DFT (PBEsol) gives the (101) surface of SrCa<sub>2</sub>Au<sub>3</sub> [P4/mmm, no. 123] (10.3 Å thick layer) a vacuum work function of 3.04 eV.